aqueous cleavage of the Si-P bond of SiH2(OH)-PH2 (a cluster model of phosphorus-doped silicon) by water (helped by H3PO4), 3 additional explicit water molecules, 1 M etchant, associative mechanism
functional: ωB97M-V/SMD//B3LYP-D4
remark: this method missed its lab check
electronic energy of the exit-channel complex relative to the separated-reactant asymptote: -95.4 kJ/mol

orthorhombic Mo<sub>2</sub>C (dimolybdenum carbide) in Pbcn, no. 60, vacancy-mediated Sb diffusion, on the Mo site, paired with a V_Mo, axes a < c < b, rich limits from the pure elements or spontaneous vacancy formation, competing phases ignored
functional: RPBE on r2SCAN geometries
remark: the same calculation in r2SCAN missed its lab check; diffusion in real samples may be far faster
E<sub>a</sub> for diffusion, equilibrium c<sub>v</sub>, Mo-rich: 4.46 eV
E<sub>a</sub> for diffusion, equilibrium c<sub>v</sub>, C-rich: 4.18 eV

Q³ α-cristobalite SiO<sub>2</sub>(101) surface (4.9 SiOH nm⁻²), band of the antisymmetric deformation of CH3 bonded to Hf (2 modes per cell) at the reacting site after the step O-H* + HfCp2Me2 → O-Hf(C5H5)2Me* + CH4, supercell cross-section 1.6 nm²
functional: rev-vdW-DF2
remark: such values missed their lab check in r2SCAN+rVV10; the product may have lower forms
intensity-weighted centroid of the harmonic frequencies: 1406 cm-1

InSb (F-43m) at a substitutional Ge doping level of 2.3×10²⁰ cm⁻³ (Sb-site dopant fraction x = 1.56%), periodically arranged neutral impurities, cell dimensions from r2SCAN+rVV10 for the undoped crystal, no spin-orbit interaction
functional: LAK on r2SCAN geometries
remark: not checked against measurements
E<sub>V</sub> − E<sub>F</sub>: 0.125 eV
energy difference between the conduction band edge and the Fermi level (E<sub>c</sub> − E<sub>F</sub>): 0.453 eV

reaction HfNCl<sub>3</sub>* + H* → HfNCl<sub>2</sub>* + HCl* on the Hf/N-terminated HfN(100) surface
functional: optB88-vdW//rev-vdW-DF2
remark: the same calculation in rev-vdW-DF2 missed its lab check; freeing the products takes more than this barrier; a much lower path may exist; the path's real top is probably higher; only an estimate, as no saddle converged; a reactant or product has no intact minimum
reaction barrier referenced to the separately adsorbed reactants: 2.88 eV

bare (111)-oriented rhodium surface, ordered monolayer of the thiol C11H24OS (R-SH → RS* + ½ H2, R = 11-hydroxyundecyl)
functional: rev-vdW-DF2
remark: this kind of calculation missed its lab check
molecular areal density of lowest energy per molecule (candidates 4.02, 4.6 and 5.36): 4.02 molecules/nm²

Co solute atom at a CSL interface of Ir(111) and Ti(0001), 1.02 nm² of interface per solute atom, supercell with 16:13 surface cells, rotation angle 13.9°, in-plane strains in Ti of 2.7% and 2.7%
functional: r2SCAN meta-GGA
remark: not checked against measurements; an idealized interface, with no sites tried inside the Ti; the interface's composition is only metastable; a lower structure may exist; the conductor would break within itself first
ΔE<sub>seg</sub>^s, bulk Ir substitutional site → Ir fracture surface (negative if segregation is favored): -0.29 eV

F2 adsorbed on Si0.5Ge0.5(100), with OH on each dimer's Si and H on its Ge, on alternate sides of the row, coverage 0.82 per nm², reacted: split into 2 × F (on Si), 1 F-F bond opened
functional: ωB97M-V//r2SCAN+rVV10
remark: not checked against measurements; one random arrangement of the alloy
reactive adsorption energy E<sub>ads</sub> vs. gas-phase adsorbate (more negative = stronger binding): -8.33 eV